With SCAN, we obtain for the neutral Hf self-interstitial in rhombohedral Hf2IrAgSn2 intermetallic (space group #160) (24-site supercell, all Δμ = 0 relative to the elemental phases) (remark: doubtful: it includes the strain energy of another functional's geometry) a ΔEf of 2.53 eV.

With r²SCAN+D3(BJ), we obtain for neutral Li at an interstitial site in monoclinic Br5Cl3Ta2 (space group #8) (cell size N_atoms = 30) a total spin magnetic moment of the cell of 1 μB and a largest local magnetic moment (spin contribution) of 0.155 μB.

Calculations on orthorhombic MgO3Si (space group #72) with DFT (PBEsol) yield a ρ_calc of 2.366 g/cm3, a mean NN distance of 1.688 Å, an a-axis lattice constant of 9.509 Å, a b of 10.79 Å, a cell parameter along the c axis of 5.495 Å and an average distance from Mg to its 4 nearest neighbors of 1.939 Å. When MgO3Si (enstatite (orthopyroxene), Pbca) is measured, the density is 3204 kg/m³ (290 K).

With PET-OMAD-S (machine-learned potential), we obtain for a neutral missing Ge atom (site 5 of 6) in triclinic Ge6S2SeTe3 (space group #1) (24-site supercell, all Δμ = 0 relative to the elemental phases) a ΔEf of 0.27 eV.

With DFT (PBEsol), we obtain for the (100) surface of Co4Pt2Ni (space group C2/m) (8.5 Å film) a surface energy per unit area of 2.43 J m⁻².

With DFT (PBEsol), we obtain for the (11-20) surface plane of hexagonal tantalum niobium nitride TaNb2N3 (space group #187) (7.3 Å thick layer) a mean NN distance of 2.127 Å, a height difference between the highest and lowest nuclei in the film of 5.688 Å and a min. internuclear distance of 2.032 Å.

With PET-OMat-S (machine-learned potential), we obtain for Ta5NbN6 (space group P-62m) (remark: without LO-TO splitting) a highest Γ-point phonon frequency of 673 cm⁻¹.

Calculations on a 2D form of monoclinic hafnium niobium selenide HfNbSe4 (space group #10) (2 monolayers) with PBE+D3(BJ) yield a cleaving energy of 0.56 J m⁻².

With DFT (PBE), we obtain for substitutional vanadium on the Zr site in trigonal Se2Te2WZr (space group #156) (on 1 of 4 sublattice sites) (remark: doubtful: it includes the strain energy of another functional's geometry) an energy of substitution of 1.31 eV.

Calculations on the (110) surface of antifluorite Li2S (space group Fm-3m) (10.1 Å film) with rSCAN yield an electron affinity of 1.85 eV.

With rSCAN, we obtain for rhombohedral sodium lithium niobium oxide Na3LiNb4O12 (space group #146) (remark: doubtful) an orientationally averaged effective hole mass (harmonic average) of 3.660 mₑ.

Calculations on orthorhombic Ge2O8SnZr (space group #21) with DFT (PBEsol) yield a bulk modulus B0 of 170 GPa.

With DFT (PBEsol), we obtain for orthorhombic zirconium titanium nitride Zr3Ti5N4 (space group #38) an a-axis lattice constant of 6.219 Å, a b of 6.947 Å, a cell parameter along the c axis of 7.450 Å, a ρ_calc of 5.871 g/cm3, a mean NN distance of 2.108 Å and an average distance from Zr to its 3 nearest neighbors of 2.216 Å.

With DFT (r2SCAN), we obtain for monoclinic Cu2Na2O6Te (space group #12) a largest local magnetic moment (spin contribution) of 0.650 μB.

With MACE-MPA-0 (machine-learned potential), we obtain for substitutional Al on the Ga site in rhombohedral PtHg2GaPb2 intermetallic (space group #166) (on 1 of 4 sublattice sites) an energy of substitution of 0.19 eV.

Calculations on a neutral Ni vacancy in Ni (space group Fm-3m) (27-atom cell, from the pure elements) with DFT-LDA yield a ΔEf of 1.76 eV. In experiments on Ni (fcc, Fm-3m), the vacancy formation energy is 1.78 eV.

With PBE+U, we obtain for the (010) surface plane of monoclinic tantalum vanadium oxide TaVO5 (space group #11) (5.6 Å thick layer) an ionisation energy of 6.65 eV.

With DFT (PBE), we obtain for a 2D form of GeSb4SnTe8 an electron affinity of 4.11 eV.

Calculations on tetragonal O8SiSnZr2 (space group #119) with HSEsol yield a computed band-gap energy of 5.05 eV.

With DFT (r2SCAN), we obtain for the (110) surface plane of tetragonal scandium indium nitride ScInN2 (space group #123) (4.6 Å thick layer) an electron affinity of 3.61 eV.

Calculations on a neutral missing Ni atom (site 3 of 3) in monoclinic platinum nickel silicide PtNi3Si4 (space group #6) (cell size N_atoms = 32) with DFT (PBE) yield an average outward relaxation of the first-neighbor shell around the defect of -0.033 Å and a largest displacement magnitude among host-lattice atoms of 0.129 Å.

Calculations on substitutional Ba on the K site in orthorhombic potassium zirconium oxide K2ZrO3 (space group #62) (on 1 of 8 sublattice sites) with MACE-MPA-0+D3(BJ) (machine-learned potential) yield an energy of substitution of -0.59 eV.

Calculations on a sheet of FeCl3 with DFT (PBE) yield a largest local magnetic moment (spin contribution) of 3.788 μB.

Calculations on a neutral missing Te atom in tetragonal Ag4Na4SSeTe2 (space group #107) (24-site supercell, all Δμ = 0 relative to the elemental phases) with DFT (PBEsol) yield a ΔEf of 1.90 eV.